{"formula": "trigonal BaMnO6Pt(11-20) slab", "sg": "P312", "case": "thickness t = 10.2 Å", "xc": "GGA-PBEsol", "largest spin moment on one atom [μB]": 2.023}
{"formula": "trigonal Ag2Cr2Se6Ti", "sg": "P-31m", "xc": "HSE06 hybrid DFT", "largest spin moment on one atom [μB]": 3.097}
{"formula": "triclinic Ca5Ir2O12Sr", "sg": "P1", "xc": "HSE06 hybrid DFT", "largest spin moment on one atom [μB]": 1.749}
{"formula": "L21 Cu2HoIn(110) slab", "case": "thickness t = 4.6 Å", "xc": "GGA-PBEsol", "largest spin moment on one atom [μB]": 3.455}
{"formula": "trigonal MnTe2 (manganese ditelluride)", "sg": "P-3m1", "case": "two-dimensional structure, 1-layer slab", "xc": "HSEsol", "largest spin moment on one atom [μB]": 3.947}
{"formula": "Cu2MnSiS4", "sg": "I-42m", "case": "(100) surface, 5.3 Å film", "xc": "HISS", "largest spin moment on one atom [μB]": 4.282}
{"formula": "orthorhombic Ag2CoCu", "sg": "Pmm2", "xc": "HSEsol", "remark": "doubtful: the run may have ended in a false, metastable or unconverged electronic or spin state", "largest spin moment on one atom [μB]": 2.403}
{"formula": "cubic KCuF3 (potassium copper fluoride)", "sg": "Pm-3m", "case": "Fe dopant on a Cu site (Fe_Cu), substitution level 1/7", "xc": "r2SCAN meta-GGA", "largest spin moment on one atom [μB]": 4.109}
{"formula": "orthorhombic Mg3V2O8 (magnesium orthovanadate)", "sg": "Cmce", "case": "W dopant on a Mg site (W_Mg) (site 1 of 2), substitution level 1/6", "xc": "r2SCAN meta-GGA", "remark": "doubtful: differences from other cells or methods may come from unequal k-meshes, smearings or other settings", "largest spin moment on one atom [μB]": 0.965}
{"formula": "wolframite-type magnesium tungstate", "sg": "P2/c", "case": "Br dopant on an O site (Br_O) (next to 1 W), substitution level 1/16", "xc": "r2SCAN meta-GGA", "remark": "doubtful: differences from other cells or methods may come from unequal k-meshes, smearings or other settings", "largest spin moment on one atom [μB]": 0.423}
{"formula": "orthorhombic Cd3O8Sn2Zn", "sg": "Imm2", "case": "Al dopant on a Sn site (Al_Sn), substitution level 1/4", "xc": "r²SCAN+D3(BJ)", "largest spin moment on one atom [μB]": 0.190}
{"formula": "Mg2Cd3S4Te", "sg": "I-4m2", "case": "Au substituting for Cd (next to 4 S), 1 in 15", "xc": "DD-r²SCANH", "largest spin moment on one atom [μB]": 0.141}
{"formula": "rhombohedral CaCuO6RuSr", "sg": "R3", "xc": "WC", "largest spin moment on one atom [μB]": 0.851}
{"formula": "RbMgCrF6", "sg": "P312", "xc": "r²SCAN+rVV10", "largest spin moment on one atom [μB]": 2.553}
{"formula": "scheelite-type dysprosium vanadate(001) slab", "case": "thickness t = 5.6 Å", "xc": "r²SCAN+SOC", "largest spin moment on one atom [μB]": 4.784, "largest orbital moment on one atom, in size [μB]": 0.659}
{"formula": "orthorhombic Cl2H2MnO", "sg": "Pnma", "xc": "PBEsol+SOC", "largest spin moment on one atom [μB]": 4.466, "largest orbital moment on one atom, in size [μB]": 0.001}